First-principles data

1. Mg2CdZn2Te5 (I-4m2), (100) surface, 6.7 Å film: HSE06 VBM depth below vacuum 5.79 eV
2. Ca2In2S5 (P-3m1), two-dimensional (2D) nanosheet, 2 monolayers: rSCAN VBM depth below vacuum 5.91 eV
3. Zr3SSe5 (P31m), two-dimensional (2D) nanosheet, 1-layer-thick film: r2SCAN+D3(BJ) VBM depth below vacuum 6.10 eV
4. roterbärite (CuPdBiSe3), (001) surface plane, 20.0-Å-thick slab: PBEsol VBM depth below vacuum 5.14 eV
5. AlSiTe (R-3m), two-dimensional (2D) nanosheet, 1-layer-thick film: HSE06 VBM depth below vacuum 5.35 eV
6. ordered AlP0.25As0.75(11-20) slab (P3m1), 7.9-Å-thick slab: HSE06 VBM depth below vacuum 6.09 eV
7. In5N2P3(010) slab (Cm), 5.8-Å-thick slab: PBEsol VBM depth below vacuum 5.21 eV
8. Sc2Zn2O5(10-10) slab (P-3m1), 5.5-Å-thick slab: r2SCAN VBM depth below vacuum 6.59 eV
9. CdHg4Se2Te3 (R3m), (11-20) surface, 6.8 Å film: TASK VBM depth below vacuum 5.28 eV
10. Sc3BiS6(010) slab (P21/m), 7.5-Å-thick slab: HSE06 VBM depth below vacuum 6.37 eV
11. AcScTeO6(11-20) slab (P312), 8.0-Å-thick slab: HISS VBM depth below vacuum 8.18 eV
12. KMnO4 (potassium permanganate), slab cut parallel to the (001) plane, roughly 11 Å in thickness, outermost O sites occupied by S: HSE06 VBM depth below vacuum 6.88 eV
13. InGaPSb (Pmm2), (100) surface, 18.9 Å film: PBEsol VBM depth below vacuum 4.47 eV
14. Cs2HOCl, slab cut parallel to the (010) plane, ≈9-Å-thick layer with the outermost Cs substituted by Rb, indices in the ordered crystal's lattice basis: HSE06 VBM depth below vacuum 5.77 eV
15. Sr4PbS5 (I4/m), (110) surface, 13.3 Å film: r2SCAN VBM depth below vacuum 4.09 eV
16. LaSeO3F(001) slab (P21/m), 6.7-Å-thick slab: r2SCAN VBM depth below vacuum 6.09 eV
17. BaTeS3(001) slab (Pnma), 11.0-Å-thick slab: r2SCAN VBM depth below vacuum 5.07 eV
18. ordered Mg0.5Cd0.5O(010) slab (Pmmn), 4.5-Å-thick slab: HSEsol VBM depth below vacuum 5.78 eV
19. CaLaAgSe3 (P21/m), (001) surface, 17.9 Å film: PBEsol VBM depth below vacuum 4.94 eV
20. RbNa4I5 (C2/m), (010) surface, 4.6 Å film: HSE03 VBM depth below vacuum 6.19 eV
21. RbCrCl3(100) slab (C2/c), 12.0-Å-thick slab: HSEsol (remark: not the ground state) VBM depth below vacuum 5.26 eV
22. Pb5HgTe6(010) slab (C2/m), 6.8-Å-thick slab: HISS VBM depth below vacuum 4.65 eV
23. TaTi2O6(11-20) slab (P-31m), 5.0-Å-thick slab: HSE06 VBM depth below vacuum 5.18 eV
24. YNbIr2Sb2(010) slab (Pmn21), 9.0-Å-thick slab: PBEsol VBM depth below vacuum 3.52 eV
25. Rb2MgHF3, slab cut parallel to the (100) plane, thickness ≈ 10 Å, indexed as {100} in the underlying tetragonal cell, K substituted for the outermost Rb: PBEsol VBM depth below vacuum 4.86 eV
26. Mg3SSe2(100) slab (Immm), 9.5-Å-thick slab: HSE06 VBM depth below vacuum 5.41 eV
27. InGa2Al2P5(010) slab (Cm), 5.9-Å-thick slab: PBEsol VBM depth below vacuum 5.52 eV
28. SnGe2(001) slab (I41/amd), film thickness: 13.5 Å, termination: H: HSE06 VBM depth below vacuum 4.76 eV
29. Mg2Zn2S3Te(010) slab (Cm), 4.0-Å-thick slab: rev-vdW-DF2 VBM depth below vacuum 6.37 eV
30. K2CaSn2S4(010) slab (C2/m), 6.0-Å-thick slab: r2SCAN+rVV10 VBM depth below vacuum 4.29 eV
31. FrTl2Cl3(100) slab (I4/mmm), 9.4-Å-thick slab: N12-SX VBM depth below vacuum 5.85 eV
32. ordered MgS0.5Te0.5(110) slab (I-42d), 6.4-Å-thick slab: r2SCAN VBM depth below vacuum 5.88 eV